{"compound": "silicon", "system": "interstitial Mg, at the global minimum of its migration energy profile", "method": "PBEsol", "remark": "the same calculation in r2SCAN missed its lab check", "isotropic elastic dipole in charge state +2 with the Fermi level at the VBM (positive for lattice expansion) [eV]": 8.3}
{"compound": "solid Ir(C12H21Si)(C2H4)2 (C12H21Si has SMILES Cc1c(C)c([Si](C)(C)C)[c-](C)c1C)", "system": "molecular solid, P1̄, 2 f.u. per primitive cell, assumed isostructural with the rhodium analogue", "method": "r2SCAN-D4//rev-vdW-DF2", "remark": "the same calculation in rev-vdW-DF2 missed its lab check on differences between like compounds", "sublimation energy excluding zero-point and thermal contributions [kJ mol⁻¹]": 104.7, "Δ_subH at 298 K (approximated by static Δ_subE − 2RT) [kJ mol⁻¹]": 99.8, "D4 dispersion contribution to the static sublimation energy [kJ mol⁻¹]": 72.5}
{"compound": "a-In–Ga–Zn–O with cation ratio In:Ga:Zn = 1:1:2", "system": "O atom (bonded to 2 In and 1 Ga; 3.79 Å from the defect) at interstitial H (charge -1; as a hydroxyl; nearest metals Zn at 2.4 Å, Zn at 2.4 Å, Zn at 2.5 Å, Ga at 2.8 Å and In at 3.0 Å)", "method": "HSE06 on r2SCAN geometries", "remark": "such values missed their lab check; a learned potential made the glass; it may ionize in a larger cell; metals trap two of the electrons, and in HSE06 such forms are almost never as stable as charge +1", "C_Q (e²qQ/h) of ¹⁷O [MHz]": 3.80}
{"compound": "clean Ge(001)-2×1", "system": "reaction As (second layer) + Ge (top layer) → As (top layer) + Ge (second layer) (direct exchange between the top two layers; the two bonded atoms swap places directly, with no adatom or vacancy to help), 2.56 nm² cell", "method": "transition-state theory on RPBE//r2SCAN+rVV10", "remark": "not checked against measurements", "log10(k/s⁻¹) at 300 °C": 4.3, "log10(k/s⁻¹) at 400 °C": 5.6, "log10(k/s⁻¹) at 500 °C": 6.6}